Q: What does rSCAN give for Li2PbGeSe2S2 (Fmm2) (remark: doubtful: it includes the strain energy of another functional's geometry)?
A: The energy of mixing from Li2PbGeSe4 and Li2PbGeS4 in the I-42m structure is 5.445 meV/atom.